Calculated properties

| Compound | Space group | System | Theory | Remark | Result |
|---|---|---|---|---|---|
| Fe$_2$Pd$_3$Ni$_3$ | No. 6 | - | PBEsol+SOC | - | N(E) within ~0.2 eV of E$_F$ 1.048 states/eV per atom; maximum spin magnetic moment on a single atom 2.751 μB; highest atom-resolved orbital moment m$_L$ in absolute value 0.062 μB |
| MnFe$_3$Al$_2$ | No. 65 | at 8 GPa | TASK | - | N(E) within ~0.2 eV of E$_F$ 0.902 states/eV per atom; spin polarization around the Fermi energy -46.65 %; maximum spin magnetic moment on a single atom 2.703 μB |
| PdSn$_4$ | No. 68 | +2% biaxial strain in the (001) plane | TPSS | doubtful | N(E) within ~0.2 eV of E$_F$ 0.383 states/eV per atom |
| KGaOS | Pmm2 | - | DFT-LDA | - | N(E) within ~0.2 eV of E$_F$ 0.104 states/eV per atom |
| KSmO$_2$ | No. 166 | - | DFT (PBEsol) | - | N(E) within ~0.2 eV of E$_F$ 1.586 states/eV per atom; average Fermi velocity 0.535 10⁵ m/s; spin polarization around the Fermi energy 100 %; maximum spin magnetic moment on a single atom 5.033 μB |
| Y$_2$P | No. 129 | - | DFT-LDA | - | N(E) within ~0.2 eV of E$_F$ 0.734 states/eV per atom |
| TiVGe | I4/mmm | - | SCAN | - | N(E) within ~0.2 eV of E$_F$ 0.521 states/eV per atom |
| FeCoNi$_2$ | No. 139 | -1.2% biaxial strain in the (001) plane | optPBE-vdW | - | N(E) within ~0.2 eV of E$_F$ 0.617 states/eV per atom; average Fermi velocity 3.608 10⁵ m/s; spin polarization around the Fermi energy -48.18 %; maximum spin magnetic moment on a single atom 2.701 μB; elastic strain energy 3.304 meV atom⁻¹; ⟨σ$_∥$⟩ (tension positive) -4.009 GPa |